Task: estimate the r2SCAN result for CuSO₄·H₂O (space group P1̄).
Answer: bulk modulus 47 GPa

Q: What does r2SCAN give for Sr₇Sn₃N₂ (space group Cmmm)?
A: The bulk modulus is 41 GPa.

Task: estimate the r2SCAN result for Sr₂Pt₃AgGa₄ (space group P4̄m2).
Answer: bulk modulus 97 GPa

Q: What does r2SCAN+U give for Sr6Ti3MoO14 (space group Pmm2)?
A: The bulk modulus is 155 GPa.

Task: estimate the r2SCAN result for Dy₂FeC₄ (space group Ibam).
Answer: bulk modulus 155 GPa

Q: What does r2SCAN give for TiZn16 (space group Cmcm)?
A: The bulk modulus is 96 GPa.

Q: What does r2SCAN give for ScCoPdIn (space group F4̄3m)?
A: The bulk modulus is 122 GPa.

Q: What does r2SCAN give for Hf₃Ru₄In (space group R3̄m)?
A: The bulk modulus is 205 GPa.

Q: What does r2SCAN give for Dy₂Mn₁₂P₇ (space group P6̄)?
A: The bulk modulus is 89 GPa.

Q: What does r2SCAN give for Sr₂Rh₁₂Si₇ (space group P6̄)?
A: The bulk modulus is 184 GPa.

Task: estimate the r2SCAN result for Mg₂CoRuSb₂ (space group Ibam).
Answer: bulk modulus 89 GPa

Task: estimate the r2SCAN+U result for Co₂FeF₆ (space group C2/m).
Answer: bulk modulus 100 GPa

Task: estimate the r2SCAN result for HfTi₈ (space group I4/mmm).
Answer: bulk modulus 110 GPa

Q: What does r2SCAN+rVV10 give for Ca₃PbI₈ (space group R3̄m)?
A: The bulk modulus is 14 GPa.

Task: estimate the r2SCAN result for YAgAuAl (space group F4̄3m).
Answer: bulk modulus 102 GPa

Task: estimate the r2SCAN+U result for YCu₄Co₃O₁₂ (space group Im3̄).
Answer: bulk modulus 210 GPa